First-principles data

pyrite-type SiN2(0 0 1) surface, 4.4 Å film | HSEsol | optical absorption of the free-standing film at λ = 589 nm: 0.000 % | optical absorption of the free-standing film at λ = 193 nm: 3.773 %
HgPH3 in No. 11, two-dimensional crystal, 3 layers | TASK | optical absorption of the free-standing film at λ = 589 nm: 0.000 % | optical absorption of the free-standing film at λ = 193 nm: 14.86 %
L-Mg2NF(0 0 1) surface, 10.0 Å film | PBEsol | optical absorption of the free-standing film at λ = 589 nm: 0.056 % | optical absorption of the free-standing film at λ = 193 nm: 12.91 %